N(CH$_3$)$_2$* on Al/Cu-terminated η2-CuAl(001), Miller indices in the b < c < a setting by rev-vdW-DF2 → minimum bond length from adsorbed-species nitrogen to surface aluminum 2.09 Å, C–H bond length in the adsorbate 1.10 Å, C–N bond length in the adsorbate 1.48 Å